Computed values

formula; symmetry; system; method; remark; result; experiment
As₄CdPb₂Zn; I4̄; -; PET-OMAD-S (machine-learned potential); -; volume per atom 27.8 A^3/atom; -
AsLa₈NP₂S₃; C2/m; -; PET-OMat-S (machine-learned potential); -; formation enthalpy -1.68 eV atom⁻¹; -
BiIn₂Ni₆Sb; P6̄m2; neutral Sb-on-In antisite defect, 30-atom cell; MS0; -; density of states N(E) averaged over approximately E_F ± 0.4 eV 0.542 states/eV per atom; -
V₅W₃; Cmmm; -; rMS-RPBEl; -; volume per atom 14.3 A^3/atom; -
Ga₅La₄Y(101); P4/mmm; 14.4 Å film; HSE06 hybrid DFT; doubtful; density of states N(E) averaged over approximately E_F ± 0.2 eV 0.431 states/eV per atom; -
GeSi₃Sn₆; R3m; neutral Sn vacancy defect (site 1 of 6), 30-atom cell, from the pure elements; TPSS; doubtful: it includes the strain energy of another functional's geometry; E_form 2.30 eV; -
MoRu3Al2; P4/mmm; -; MACE-MPA-0 (machine-learned potential); -; formation enthalpy -0.49 eV atom⁻¹; -
MoNi2Si3; Pmc21; neutral Ni-on-Si antisite (9-fold site), 24-atom cell, from the pure elements; AM05; doubtful: it includes the strain energy of another functional's geometry; E_form 2.62 eV; -
ScZr12Al3; P4/mmm; -; OFR2; -; density of states N(E) averaged over approximately E_F ± 0.4 eV 1.066 states/eV per atom; -
AlLa₅Mg₄; P4/mmm; -; HSE12s; -; calculated energy band gap 0.00 eV; -
Cu2Sb-type AlGeMn; -; -; HSE06 hybrid DFT; -; "density of states N(E) averaged over approximately E_F ± 0.4 eV 0.291 states/eV per atom; spin polarisation near the Fermi level -17.54 %; largest on-site spin moment 3.853 μB"; ordered moment = 1.7 μB (Cu2Sb type, for Mn, M(I) site)
ilmenite-type O₃TiZn; -; -; HSE06 hybrid DFT; -; "calculated largest E_g near the Fermi energy 4.720 eV; calculated E_LUMO − E_HOMO 4.720 eV"; band gap = 3.06 eV
YPSe4; P-1; -; PET-MAD-S 1.6+D3(BJ) (machine-learned potential); -; formation enthalpy -1.02 eV atom⁻¹; -
CeP₂Rh₂Y; Pc; -; r2SCAN meta-GGA; -; "density of states N(E) averaged over approximately E_F ± 0.4 eV 1.306 states/eV per atom; mixing enthalpy with respect to I41md YRhP and I41md CeRhP 2.130 meV atom⁻¹"; -
Ni₄PdPt; F4̄3m; neutral Ni vacancy defect, 24-atom cell; r2SCAN meta-GGA; doubtful; "density of states N(E) averaged over approximately E_F ± 0.4 eV 1.109 states/eV per atom; total spin magnetic moment of the cell 14.22 μB"; -
Ta5Mo4Ni; P4/mmm; (110) surface, 6.8 Å film; DFT (PBEsol); -; work function 4.81 eV; -